We ran GGA-PBEsol on a nanosheet of ordered Ti0.5Zr0.5Se2 and found that its work function is 5.4 eV.
When a nanosheet of TiSnSSe3 (-2% uniaxial strain along a shortest lattice vector) is calculated with GGA-PBE (remark: doubtful), the work function is 5.5 eV.
We ran DFT-LDA on a nanosheet of Ti3SnSe8 (remark: doubtful) and found that its work function is 5.7 eV.
When a sheet of ReSSe is calculated with GGA-PBE (remark: doubtful), the work function is 4.0 eV.
When a nanosheet of NbMoSe4 is calculated with GGA-PBE, the work function is 5.5 eV.
When a sheet of GeSSe is calculated with DFT-LDA (remark: doubtful), the work function is 6.0 eV.
We ran GGA-PBE on a nanosheet of Ti2Si2S4TeSe3 (remark: doubtful) and found that its work function is 5.3 eV.
We ran HSEsol on a nanosheet of HfTi2Se6 (-1.2% uniaxial strain in its plane, at right angles to a shortest lattice vector) and found that its work function is 5.3 eV.
We ran GGA-PBEsol on a sheet of MoReS2Se2 (+1.5% biaxial strain in its plane) (remark: doubtful) and found that its work function is 4.1 eV.
We ran GGA-PBEsol on a nanosheet of WVS4 (-3% biaxial strain in its plane) and found that its work function is 5.8 eV.
We ran GGA-PBE on a nanosheet of HfSnSe4 (on the lattice of HfSnS4) and found that its work function is 5.5 eV.
We ran GGA-PBE on a nanosheet of MoSSe (on the lattice of ZrSSe) (remark: doubtful) and found that its work function is 5.6 eV.
When a nanosheet of TaS2 is calculated with GGA-PBE, the work function is 5.9 eV.
We ran GGA-PBE on a nanosheet of NbCoTe2 and found that its work function is 4.4 eV.
We ran GGA-PBEsol on a nanosheet of GaSb (remark: doubtful) and found that its work function is 5.1 eV.
When a nanosheet of Ta2SnS6 is calculated with GGA-PBEsol, the work function is 5.5 eV.
When a nanosheet of LiGaSSe is calculated with PBE+D4 (remark: doubtful: the cell's symmetry or starting geometry may have kept it from a lower structure), the work function is 6.6 eV.
When a nanosheet of Sn2ZrTe4Se2 is calculated with GGA-PBEsol, the work function is 5.2 eV.
We ran PBEsol+SOC on a nanosheet of YCl (+1.2% biaxial strain in its plane) and found that its work function is 4.7 eV.
We ran GGA-PBEsol on a nanosheet of WS2 and found that its work function is 5.6 eV.
We ran GGA-PBEsol on a nanosheet of WZrS4 (+1% uniaxial strain in its plane, at right angles to a shortest lattice vector, other dimensions held) and found that its work function is 6.1 eV.
When a nanosheet of VS2 is calculated with HSE (remark: doubtful: this k-mesh is coarse for a metal), the work function is 5.3 eV.
When a sheet of Pt2STe is calculated with DFT-LDA (remark: doubtful), the work function is 4.8 eV.
We ran GGA-PBEsol on a nanosheet of ZrWSe4 and found that its work function is 4.9 eV.